Simulation summary

## β-Si3N4(0001) (NH2: 6.0 nm⁻², NH: 6.0 nm⁻²), etch step (*N)2(*NH)SiF + HF(g) + H2O(g) → (*N)2SiF2···*NH2 + H2O(g) (HF adding across the Si-N back bond (to *NH), with H2O as the proton's relay; biaxially strained by +4%), 1.62 nm² cell
HSE06-D3(BJ)//r²SCAN+rVV10 with a ωB97M-V cluster correction results
remark: r2SCAN+rVV10 missed its lab check on barriers; the saddle covers only part of the step
activation barrier (from the adsorbed state): 1.31 eV
transition-state energy (relative to the separated reactants): 0.19 eV
reverse barrier (from the adsorbed products): 0.71 eV
overall barrier (largest rise from any state to a later one, desorption included): 1.31 eV

## W(110) (clean surface), reaction Mo(CO)6 → Mo(CO)5* + CO* at a full inhibitor layer of butylamine (bound by BuNH2 → C4H10N* + ½ H2; 6.1 per nm²), less one molecule per cell,, 1.48 nm² cell, gas at 10 Pa
transition-state theory on rev-vdW-DF2//r²SCAN+rVV10 results
remark: not checked against measurements; from a constrained structure, not a true saddle; the inhibitors move aside, over an unknown barrier; the top may be a constrained point on the way into the layer; with estimated vibrations
log10 of the net rate per site in s⁻¹, ignoring competing reactions (150 °C): -35.7
log10 of the net rate per site in s⁻¹, ignoring competing reactions (250 °C): -29.3
log10 of the net rate per site in s⁻¹, ignoring competing reactions (350 °C): -24.9

## single Sb atom on freestanding 1T-ZrS2 monolayer with one S vacancy in the top S layer, where it lands from below
r²SCAN+rVV10 results
remark: the spin state depends on the k-mesh
Hirshfeld moment of Sb: 0.01 μB
net spin moment: 1 μB

## single platinum atom on the TiN(111) surface capped by a full NH monolayer at the lattice sites of the next nitrogen layer, unreacted with the surface
r²SCAN+rVV10 results
remark: this method missed its lab check; rests on an intact structure that is metastable against reacting with the surface; an idealized termination
binding energy against the free atom (positive if bound): 2.21 eV

## wurtzite-structure GaN with 8.33% of its cation sites occupied by B, (0001) film at 0% biaxial strain, one quasi-random Ga44B4N48 cell
r²SCAN+rVV10 results
mean Bader charge of Ga: 1.66 e
mean Bader charge of B: 2.20 e
mean Bader charge of N: -1.71 e

## diamond cubic Si in Fd-3m, B on Si's site next to Zn on Si's site, charge 0, spin 1/2, about Cs symmetry, nucleus: Si with 3 Si at 2.32 to 2.36 Å and 1 Zn at 2.42 Å, with the most spin, mean of 2 alike
HSE06 results
remark: the ground state is unsure; probably depends on the cell's size; the isotropic part lacks core polarization
principal ²⁹Si hyperfine value (smallest in size): -29.7 MHz
principal ²⁹Si hyperfine value (middle in size): -30.8 MHz
principal ²⁹Si hyperfine value (largest in size): -98.8 MHz

## NiSi2 in Fm-3m, free-standing 4.97 nm thick (111) film, 48 atomic layers, both faces Si-terminated and cut 0.78 Å above the next Ni layer
r2SCAN results
density of states at the Fermi level: 0.272 states/(eV atom)

## amorphous SiO2 surface with an OH density of 4.1 nm⁻², reaction [CHO2]* + MoCl5 → Cl* + [CHO2]MoCl4 at a full inhibitor layer of HCOOH (bound by HCOOH + OH* → CHO2* + H2O; 4.1 per nm²), less one molecule per cell,, 1.45 nm² cell, gas at 10 Pa
transition-state theory on HSE06-D3(BJ)//r²SCAN+rVV10 results
remark: not checked against measurements; a higher saddle may lie on the way; an unconfirmed saddle; one patch of a glass that a learned potential made; the slab has a lower form; with estimated vibrations
Arrhenius activation energy of the reaction from the adsorbed state (400 °C): 1.37 eV
log10 of the rate constant of the reaction from the adsorbed state in s⁻¹ (400 °C): 2.4
log10 of the reverse rate constant in s⁻¹ (400 °C): 7.6
log10 of the reaction probability per collision (400 °C): -8.2

## neutral Ru atom interacting with a neutral Pd atom in vacuum, lowest electronic state found, relative to the separate atoms
scalar-relativistic Hartree-Fock results
remark: not checked against measurements
interaction energy (1.4 Å apart): 33.05 eV
interaction energy (1.5 Å apart): 21.90 eV
interaction energy (1.6 Å apart): 14.73 eV
interaction energy (1.8 Å apart): 5.974 eV
interaction energy (2 Å apart): 2.188 eV
interaction energy (2.2 Å apart): 0.687 eV

## gaseous CrOBr2, name: dibromooxochromium
B2GP-PLYP-D3(BJ)//ωB97X-D3(BJ) results
remark: not checked against measurements; spin-contaminated
vertical ionization energy: 10.69 eV
adiabatic ionization energy: 10.58 eV
vertical electron affinity: 2.43 eV
adiabatic electron affinity: 2.88 eV

## gaseous hafnium tetrabromide (HfBr4), Hf atom (bonded to 4 Br), isolated molecule
HSE06 ΔSCF on r²SCAN+rVV10 geometries results
remark: its lab check passed, but lacked some of these elements; its calibration, in a metal, may not carry over; less sure for a transition metal in a compound
core-level Hf 4f7/2 binding energy (from the vacuum level, calibrated to one measured line): 23.88 eV

## gaseous MoO2Cl(OiPr), name: chloro(isopropoxo)dioxomolybdenum
ωB97M-V without VV10//ωB97X-D3(BJ) results
dipole moment: 4.03 D

## non-crystalline In-Ga oxide of metal composition In:Ga = 1:1, In atom (bonded to 6 O; 2.88 Å from the defect) at interstitial H (charge +1; as a hydroxyl; nearest metals In at 2.7 Å, In at 2.7 Å, Ga at 2.8 Å, In at 2.8 Å and In at 2.9 Å)
LAK on r²SCAN geometries results
remark: such values missed their lab check, which had only other elements; a learned potential made the glass; includes a lasting rearrangement of the glass
quadrupole coupling C_Q of ¹¹⁵In: -175 MHz

## adsorbate-free Mo(110) surface, ordered monolayer of the phosphonic acid C12H27O3P (R-PO(OH)2 → RPO3* + H2, R = dodecyl), 3.58 molecules per nm², 1 per cell
rev-vdW-DF2 results
remark: this kind of calculation missed its lab check; such changes were mostly too negative
change in work function on coating: -1.87 eV

## amorphous InGaZnO4 (cooled at 270 K/ps), Ga atom (bonded to 4 O at 1.81 to 1.94 Å), defect-free, quenched sample 3
r2SCAN results
remark: such values missed their lab check; a learned potential made the glass
quadrupole coupling C_Q of ⁷¹Ga: 22.7 MHz
field-gradient asymmetry η: 0.37

## gas-phase ion-pair formation e⁻ + AsH2(OEt) → AsH(OEt)⁺ + H⁻ + e⁻
r²SCAN-D4//ωB97X-D3(BJ) results
remark: not checked against measurements
thermochemical threshold energy at 0 K: 10.06 eV